CoRuSi2 [P4mm] | PET-OMat-S (machine-learned potential) | ΔHf -0.43 eV/atom
Ag2I3 [R-3c], at 8 GPa | PBE | lattice constant a 6.873 Å | c 19.97 Å | mass density 7.273 g/cc | average nearest-neighbor distance 2.875 Å